formula & symmetry & case & functional & remark & highest Γ-point phonon frequency [1/cm] \\
\hline
CsCl-type IrGa & Pm-3m & - & PBE & without LO-TO splitting & 167 \\
HgZn5STe5 & P3m1 & - & Stillinger-Weber (force field) & without LO-TO splitting & 392 \\
ZrVN2 & P4/mmm & - & MACE-MPA-0 (machine-learned potential) & without LO-TO splitting & 481 \\
rock-salt HfC & Fm-3m & - & PBEsol & without LO-TO splitting & 456 \\
Cd2PI & P3m1 & - & rev-vdW-DF2 & without LO-TO splitting & 290 \\
Hg2SSe & P3m1 & ε_biax = -2% in the (0001) plane & SevenNet-0 (machine-learned potential) & without LO-TO splitting & 231 \\
HfSi2O6 & C222 & - & PET-MAD-S 1.6+D3(BJ) (machine-learned potential) & without LO-TO splitting & 1143 \\
γ''-iron mononitride & - & under uniaxial strain of -0.8% in the [110] direction & PBEsol & without LO-TO splitting & 655 \\